{"compound": "InGaZnO4 (amorphous, low density, 5.53 g/cm³)", "system": "O atom (bonded to 1 In, 1 Ga and 2 Zn; 2.77 Å from the defect) at interstitial H (charge -1; as a hydroxyl; nearest metals Zn at 2.4 Å, Zn at 2.6 Å, In at 2.8 Å, Zn at 3.2 Å and In at 3.3 Å)", "method": "HSE06 on r²SCAN geometries", "remark": "such values missed their lab check; a learned potential made the glass; metals trap two of the electrons, and in HSE06 such forms are almost never as stable as charge +1; the sign means little, as η is near 1", "oxygen-17 quadrupolar coupling C_Q [MHz]": 2.12}